[HSE06] LaSc2Al3(110) slab (space group P4/mmm), t_film = 4.9 Å (remark: doubtful: it includes the strain energy of another functional's geometry): surface energy = 1.10 J/m2
[r²SCAN+rVV10] RuCo4Al5(101) slab (space group P4/mmm), t_film = 11.2 Å (remark: doubtful: it includes the strain energy of another functional's geometry): surface energy = 2.90 J/m2
[mBEEF] Ti4C3Bi(11-20) slab (space group R-3m), t_film = 4.7 Å (remark: doubtful: it includes the strain energy of another functional's geometry): surface energy = 2.40 J/m2
[MEAM (force field)] CaMg3 (space group P63/mmc), (0001) surface, 10.6 Å film: surface energy = 0.57 J/m2
[PET-OMat-S (machine-learned potential)] Ti5GeSb2(101) slab (space group I4/mcm), t_film = 9.2 Å: surface energy = 1.33 J/m2
[r²SCAN] LuScO3 (lutetium scandate) (space group Pnma), (100)-oriented surface, t_film = 11.3 Å: surface energy = 1.50 J/m2
[SCAN] Pb2Cd2SnSe5(11-20) slab (space group R-3m), t_film = 8.4 Å (remark: doubtful: it includes the strain energy of another functional's geometry): surface energy = 0.27 J/m2
[r²SCAN+rVV10] KLiS (space group P4/nmm), (100) surface, 17.1 Å film (remark: doubtful: it includes the strain energy of another functional's geometry): surface energy = 0.57 J/m2